r²SCAN run on AcRu2B2 (#70) finished: energy of formation = -0.53 eV/atom
r2SCAN+rVV10 run on Sr2ScAs2 (#72) finished: energy of formation = -1.27 eV/atom
r2SCAN+U+rVV10 run on TlAgVI6 (#5) finished: energy of formation = -0.42 eV/atom
r²SCAN run on ordered SrIn0.5Ga1.5 (#69) finished: energy of formation = -0.57 eV/atom
r²SCAN run on Sc4Si2C (#12) finished: energy of formation = -0.71 eV/atom
r²SCAN run on Nb2Rh3In (#123) finished: energy of formation = -0.47 eV/atom
r2SCAN+U+rVV10 run on Cu3NiCl8 (#12) finished: energy of formation = -0.81 eV/atom
r²SCAN run on LaY2Mg3Pt3 (#38) finished: energy of formation = -0.99 eV/atom
r2SCAN+rVV10 run on Y4GeTe3 (#139) finished: energy of formation = -1.51 eV/atom
r²SCAN run on Ca3Ag5F12 (P-62m) finished: energy of formation = -2.48 eV/atom
r²SCAN run on Ca2CuZn3Ge4 (P-4m2) finished: energy of formation = -0.37 eV/atom
r2SCAN+U run on NiIr2F8 (#12) finished: energy of formation = -1.59 eV/atom
r²SCAN run on Ba8La4Cu12O27 (#12) finished: energy of formation = -2.04 eV/atom
r²SCAN run on BaCuIn (#62) finished: energy of formation = -0.28 eV/atom
r²SCAN run on La2Ni3InSn4 (#115) finished: energy of formation = -0.54 eV/atom
r²SCAN run on RuPdPt2 (#166) finished: energy of formation = 0.00 eV/atom